First-principles data

DFT-HSE06 run on rubidium thorium selenide (Rb12Th6Se19) (P1) finished: calculated smallest direct gap = 3.18 eV, calculated E_g^SOC = 3.08 eV
DFT-HSE06 run on lanthanum yttrium hafnium oxide (La2Y2Hf3O12) (P-1) finished: calculated smallest direct gap = 6.00 eV, theoretical density = 7.42 g cm⁻³, signed distance to the hull of all other phases (positive above) = 44 meV per atom
DFT-HSE06 run on YRhB2O6 (C2/c) finished: calculated smallest direct gap = 3.99 eV
DFT-HSE06 run on lithium gold aluminum arsenide (Li2AuAlAs2) (I-42d) finished: calculated smallest direct gap = 0.88 eV, theoretical density = 6.00 g cm⁻³
r2SCAN+rVV10 run on cadmium arsenide (CdAs4) (P41212) finished: calculated smallest direct gap = 0.66 eV
r2SCAN+U run on Cs3NiO3 (P21/c) finished: calculated smallest direct gap = 1.46 eV, calculated E_g^SOC = 1.44 eV
DFT-HSE06 run on cadmium telluride (CdTe2) (Pbca) finished: calculated smallest direct gap = 0.99 eV
B3LYP run on Li2Ti3Pt2CuAl3 (Imm2) finished: calculated smallest direct gap = 1.25 eV, theoretical density = 6.86 g cm⁻³
DFT-HSE06 run on La2BiTh2O3NTe (Pm) finished: calculated smallest direct gap = 0.97 eV, theoretical density = 8.62 g cm⁻³, signed distance to the hull of all other phases (positive above) = 55 meV per atom
DFT-HSE06 run on cesium silver tantalum telluride (Cs2AgTaTe4) (Fddd) finished: calculated smallest direct gap = 2.35 eV, calculated E_g^SOC = 2.11 eV
DFT-HSE06 run on yttrium silver oxide (YAgO2) (R-3m) finished: calculated smallest direct gap = 4.36 eV
r2SCANh run on cesium lutetium gallium oxide (Cs2LuGaO4) (P63mc) finished: calculated smallest direct gap = 3.89 eV, theoretical density = 5.26 g cm⁻³